When the neutral v$_\text{S}$ defect (site 6 of 6) in rhombohedral Cd$_{4}$Hg$_{3}$S$_{6}$Se [R3m] (42-atom cell, from the pure elements) is calculated with DFT (LDA) (remark: doubtful: it includes the strain energy of another functional's geometry), the defect formation energy is 2.58 eV.
We ran optB88-vdW on the Hf$_\text{Nb}$ defect in rhombohedral Nb$_{2}$Zn$_{3}$Ga [R$\bar{3}$m] (1 in 8) and found that its density of states within about 0.4 eV of the Fermi level is 0.476 states/eV per atom.